First-principles data

r2SCAN, from the optical spectrum run on CuBa2LiTe4 in P-4m2 finished: plasma frequency ωp of the free electrons = 4.36 eV
r2SCAN, from the optical spectrum run on Al6Rh4Y in P-6m2 finished: plasma frequency ωp of the free electrons = 4.24 eV
r2SCAN, from the optical spectrum run on PtRh2CaB2 in Cmmm finished: plasma frequency ωp of the free electrons = 5.23 eV
r2SCAN, from the optical spectrum run on HfTiCH2 in P3m1, wavelength: 633, thickness: 10 finished: plasma frequency ωp of the free electrons = 4.00 eV
r2SCAN+rVV10, from the optical spectrum run on HgTe in Pm-3m finished: plasma frequency ωp of the free electrons = 7.71 eV
r2SCAN, from the optical spectrum run on NiAs-type titanium monoantimonide in P6_3/mmc finished: plasma frequency ωp of the free electrons = 2.93 eV
r2SCAN, from the optical spectrum run on TlPd2Mg in Fm-3m finished: plasma frequency ωp of the free electrons = 7.44 eV
r2SCAN, from the optical spectrum run on Mg6Li2Si3 in Immm finished: plasma frequency ωp of the free electrons = 4.99 eV
r2SCAN+rVV10, from the optical spectrum run on HgNaI in Cmcm finished: plasma frequency ωp of the free electrons = 2.32 eV
r2SCAN+rVV10, from the optical spectrum run on YOTeBr in P4/nmm finished: plasma frequency ωp of the free electrons = 3.72 eV
r2SCAN, from the optical spectrum run on Ca2Mg2In in I4/mmm finished: plasma frequency ωp of the free electrons = 4.82 eV
r2SCAN, from the optical spectrum run on ZrSCl in Pmmn finished: plasma frequency ωp of the free electrons = 4.14 eV
r2SCAN, from the optical spectrum run on In3CuLi5 in P3m1 finished: plasma frequency ωp of the free electrons = 5.80 eV
r2SCAN, from the optical spectrum run on Co2KP2 in I4/mmm, wavelength: 633, thickness: 10 finished: plasma frequency ωp of the free electrons = 3.31 eV
r2SCAN, from the optical spectrum run on B19 TiPd in Pmma finished: plasma frequency ωp of the free electrons = 3.86 eV
r2SCAN, from the optical spectrum run on Al2Th2C3 in C2/m, wavelength: 633, thickness: 10 finished: plasma frequency ωp of the free electrons = 1.63 eV